According to LAK, HfNi₂Si₂ [I4/mmm, tetragonal] (r2SCAN-relaxed structure) has a product ρλ of resistivity and mean free path (constant mean free path, along a) of 12.1 ×10⁻¹⁶ Ω m², a product ρλ of resistivity and mean free path (constant mean free path, along c) of 7.21 ×10⁻¹⁶ Ω m² and a product ρλ of resistivity and mean free path (constant mean free path, from the conductivity's mean over directions) of 9.86 ×10⁻¹⁶ Ω m². At the ωB97M-V/SMD//B3LYP-D4 with 12 explicit outer waters level, the aqueous equilibrium [TeO(OH)2(H2O)2] + Cl⁻ + H⁺ ⇌ [TeCl(OH)3(H2O)2] (remark: not checked against measurements, and ωB97M-V/SMD's mean absolute error on binding constants is 1.8 log units) shows a log10 of the equilibrium constant at 25 °C of 3.7 and a standard Gibbs energy of reaction at 25 °C of -21.2 kJ/mol. At the r2SCAN+rVV10 level, silver cluster (n = 6) on a bare alpha-phase Al₂O₃(0001) substrate (most stable configuration found, no reaction with the surface) (remark: this method missed its lab check; the flat form isn't level) shows a binding energy per atom against isolated adatoms (positive if bound) of 1.33 eV, an energy to detach one atom as an isolated adatom of 2.07 eV, an energy per atom relative to the bulk metal of 0.95 eV, a binding energy per atom against free atoms (positive if bound) of 2.22 eV, an energy to split into adsorbed clusters of 4 and 2 atoms of 1.47 eV and an energy to split into adsorbed clusters of 3 and 3 atoms of 2.53 eV. According to r²SCAN, an O atom (bonded to 2 In, 1 Ga and 1 Zn; 2.86 Å from the defect) at an O vacancy (charge +2; the missing O was bonded to 3 In and 1 Zn; nearest metals In at 2.4 Å, In at 2.4 Å, In at 2.4 Å, Zn at 2.9 Å and In at 3.2 Å) in amorphous In-Ga-Zn-O (In:Ga:Zn = 3:1:2) (remark: not checked against measurements; a learned potential made the glass; without the cell's charged background, about 0.2 eV higher per unit of positive charge; with the core hole its sign may differ) has an initial-state O 1s binding-energy shift (relative to its element's mean in the defect-free film) of 0.75 eV and an initial-state O 1s binding-energy shift (relative to the same atom without the defect) of 0.24 eV. At the scalar-relativistic r2SCAN level, a single gas-phase pair of neutral Be and In atoms (lowest unrestricted SCF solution located) shows an expectation value of S² (0.9 Å apart) of 3.75, an expectation value of S² (1 Å apart) of 3.75, an expectation value of S² (1.1 Å apart) of 3.75, an expectation value of S² (1.2 Å apart) of 3.75, an expectation value of S² (1.3 Å apart) of 3.76 and an expectation value of S² (1.4 Å apart) of 3.76. According to one-shot HSE06 on r2SCAN+rVV10 orbitals and geometries, a substrate-free ZrO₂ film 8 cation layers thick, cut parallel to the (110) plane of the monoclinic P21/c crystal (peroxide-type oxygen adsorption on both sides, 1 O per side per 39 Å² cell) (remark: not checked against measurements; the k-mesh can miss a band edge) has an electron affinity (from the bulk band edge, mean of both faces) of 1.99 eV. At the PBEsol ΔSCF on r2SCAN+rVV10 geometries level, an N atom (bonded to 2 H and C, and to Ga of the surface; donating an H bond to O) of intact adsorbed aniline on amorphous InGaZnO₄ with a surface OH density of 6.9 nm⁻² (areal coverage of 0.86 per square nanometer) (remark: its lab check passed, but had no case like this; one small patch, and a learned potential made the glass; the surface is metastable, as it has a lower form) shows a core-level N 1s binding energy (from the vacuum level of the adsorbate-free surface, calibrated to one measured line) of 404.96 eV. At the transition-state theory on rev-vdW-DF2//r2SCAN+rVV10 level, (1,3-cyclohexadiene)(p-cymene)ruthenium adsorbed on a full inhibitor layer of bis(dimethylamino)dimethylsilane (bound by SiMe2(NMe2)2 → SiC6H17N2* + ½ H2; 1.9 per nm²), less one molecule per cell, on clean Ru(0001) (in-plane cell area 1.57 nm²) (remark: not checked against measurements; it binds more strongly between the inhibitors; rates may be too high at low temperature; with estimated vibrations) shows a Arrhenius activation energy of molecular desorption (250 °C) of 1.10 eV, a log10 of the rate constant of molecular desorption in s⁻¹ (150 °C) of 5.9, a log10 of the rate constant of molecular desorption in s⁻¹ (250 °C) of 8.4 and a log10 of the rate constant of molecular desorption in s⁻¹ (350 °C) of 10.1. According to TASK on r2SCAN geometries, Tl-doped SiGe (F-43m, 6.25% of Ge sites substituted, 1.5×10²¹ cm⁻³) (ordered alloy, neutral dopants in a periodic supercell, undoped r2SCAN lattice parameters, without SOC) (remark: not checked against measurements) has a shift of the valence band edge on doping (aligned at the host's cores) of 0.338 eV, a spectral weight kept by the valence band edge of 85 %, a share of the valence band edge on Tl of 9.6 %, a shift of the conduction band edge on doping (aligned at the host's cores) of 0.114 eV, a spectral weight kept by the conduction band edge of 96 % and a share of the conduction band edge on Tl of 3.3 %. According to r2SCAN + dilute-defect thermodynamics with r2SCAN vibrations, v_{Si} in CaSi₂ [R3̄m, rhombohedral] (site with 6 equivalent positions and 3m symmetry, lowest-energy form identified) (remark: this method missed its lab check on diffusion in compounds) has a log10 of the equilibrium concentration per lattice site at 400 °C (stoichiometric crystal) of -6.6, a log10 of the equilibrium concentration per lattice site at 400 °C (0.2 at.% excess Ca) of -2.2 and a log10 of the equilibrium concentration per lattice site at 400 °C (0.2 at.% excess Si) of -8.9. According to r²SCAN, an O atom (bonded to 1 In and 2 Ga; 2.93 Å from the defect) at interstitial H (charge -1; as a hydroxyl; nearest metals Ga at 2.5 Å, In at 2.5 Å, Ga at 2.5 Å, Ga at 2.8 Å and In at 2.9 Å) in indium gallium oxide (amorphous, 1 In per 5 Ga) (remark: such values missed their lab check; a learned potential made the glass; metals trap two of the electrons, and in HSE06 such forms are almost never as stable as charge +1) has a quadrupole coupling C_Q of ¹⁷O of 5.57 MHz and a field-gradient asymmetry η of 0.54. According to r2SCAN-D4//ωB97X-D3(BJ), the gas-phase dissociation AlMe3(NCMe) → AlMe2(NCMe) + CH3 (NCMe: acetonitrile) (remark: not checked against measurements) has a bond dissociation energy at 0 K of 2.79 eV. At the HSE level, F_O in amorphous In-Ga-Zn-O (In:Ga:Zn = 1:3:2) (O site originally coordinated by three Ga (1.86, 1.87, 2.19 Å) and one In (2.30 Å), EF at the CBM, referenced to ½F₂ and ½O₂) (remark: a learned potential made the glass; not checked against measurements; one site in one model) shows a formation energy (charge +1) of -0.27 eV. At the r²SCAN level, interstitial Ru in RuSi [Pm-3m] (remark: this method missed its lab check on diffusion in compounds; a lower path may exist) shows a migration barrier of 0.65 eV and an activation energy of diffusion, formation plus migration (stoichiometric crystal at 300 °C) of 8.96 eV. At the HSE06 on r2SCAN+rVV10 geometries level, Zr_Ga substitutional defect at the 180° DW on (101̄0) in wz-GaN (zigzag inversion domain boundary (IDB*), charge state q = +1, one defect per 99 Å² of wall, planar wall motion) (remark: not checked against measurements; uncorrected for its images' field, which can attract the wall) shows a barrier for the wall to step through the defect (easier direction) of 2.973 eV, a barrier for the wall to step through the defect (harder direction) of 2.977 eV, a highest overall climb for the wall to pass the defect (easier direction) of 3.500 eV and a highest overall climb for the wall to pass the defect (harder direction) of 3.543 eV. According to HSE06-D3//r2SCAN+rVV10, NH₂ on unpassivated MgO(100) (molecular adsorbate, areal density 0.71 nm⁻²) (remark: not checked against measurements) has an adsorption energy (negative if bound) of -0.60 eV. At the ωB97M-V//ωB97X-D3(BJ) level, gaseous Sn(NHMe) (name: (methylamido)tin) (remark: not checked against measurements) shows an adiabatic electron affinity of 0.54 eV. At the rev-vdW-DF2 level, Ti(OEt)4 adsorbed on bare C54-TiSi2(001) (molecular adsorbate, areal density 0.64 nm⁻²) (remark: not checked against measurements; the thin slab distorts; counts from the monomer, though the vapour can be largely dimers; the surface is metastable, as it has a lower form) shows an adsorption energy (negative if bound) of -3.74 eV. According to LAK, TiNiSi-type LaPdSn (r2SCAN-optimized geometry with lattice parameters b < a < c) has a mean Fermi velocity of 3.34 ×10⁵ m/s. According to ωB97M-V/SMD//B3LYP-D4 with no outer waters, the aqueous conversion of [Ni(H2O)6]³⁺ (octahedral, doublet) to [Ni(H2O)6]³⁺ (octahedral, quartet) (remark: not checked against measurements) has a standard Gibbs energy change at 25 °C of 32.8 kJ/mol. At the r2SCAN+rVV10//rev-vdW-DF2 level, (CH₃)₃CN* on W(110) (slab cell with a surface area of 1.14 nm²) (remark: not checked against measurements; the surface itself rearranges; a forced packing, past saturation) shows a mean formation energy per adsorbate (4.4 per nm², against CH4(g), NH3(g) and H2(g)) of 1.93 eV. At the r2SCAN ΔSCF on r2SCAN+rVV10 geometries level, a surface O atom (bonded to H and Si, and to Mo of the adsorbate; donating an H bond to O; 0.3 Å below the adsorbate-free surface's top heavy atom) beside intact adsorbed MoOCl4 on α-cristobalite SiO2(101) with 4.9 single silanols per nm² (coverage 0.61 per nm²) (remark: its lab check passed, but had no case like this) shows a core-level O 1s binding energy (from the vacuum level of the adsorbate-free surface, calibrated to one measured line) of 538.71 eV, a core-level O 1s binding-energy shift (relative to the substrate's own line) of 0.74 eV, an initial-state part of the O 1s shift (relative to the substrate's own line) of 0.73 eV and a final-state (screening) part of the O 1s shift (relative to the substrate's own line) of 0.01 eV. At the r2SCAN+rVV10 level, NO₂ on an otherwise clean Cu(111) surface (molecular adsorbate, areal density 1.14 nm⁻²) shows a net Bader charge on the adsorbate of -0.63 e, a work function change on adsorption of 0.41 eV and a magnitude of the adsorbate's Hirshfeld spin moment of 0.00 μB. According to r2SCAN+rVV10//rev-vdW-DF2, Si₂H₆(ads) → SiH₃SiH₂(ads) + H(ads) on MoSi₂(112) (tetragonal, Si termination, O precoverage 7.3 nm⁻²) (slab cell with a surface area of 1.24 nm²) (remark: the same calculation in rev-vdW-DF2 missed its lab check on clean surfaces' barriers; the layer has a lower arrangement that the search missed; the surface itself rearranges; counts from the reactant's rearranged layer; may include a further rebuilding of the surface; a lower path may have been missed; any barrier to entering the layer is left out) has an energy of the transition state relative to the gas-phase reactant of -0.13 eV.